TiCuGe (titanium copper germanide) [Pnma] by r2SCAN => modulus of rigidity (G) 65 GPa, elastic modulus 170 GPa
Ta2S3 (tantalum sulfide) [P21/m], (10-1)-oriented surface by r2SCAN => WF 4.56 eV
CsBa2Ta2O6(BO3) [Pmc21] by r2SCAN => total magnetic moment per atom 0.00 μB per atom
TbNi4In [F-43m] by r2SCAN => volume per atom 14.2 Å3/atom
V3W13SnAs (vanadium tungsten tin arsenide) [I4mm] by r2SCAN => crystallographic density Dx 15.67 g/cc, formation energy with respect to competing phases 70 meV/atom, E_coh 6.93 eV atom⁻¹, electronic DOS g(EF) 0.45 per eV per atom
La2SnO2Cl [P4/nmm] by r2SCAN+rVV10 => total magnetic moment per atom 0.00 μB per atom
LaInN2 [Pna21], Sn on In's site by a hydrogen-like model (on r2SCAN's band mass) (remark: a hydrogen-like estimate) => EC − ED for Sn (HSE06) 0.03 eV, deepest defect transition level measured from the nearer of the VBM and CBM (HSE06) 0.03 eV
LiCuAl2S4 (lithium copper aluminum sulfide) [Pmn21] by r2SCAN => total magnetic moment per atom 0.00 μB per atom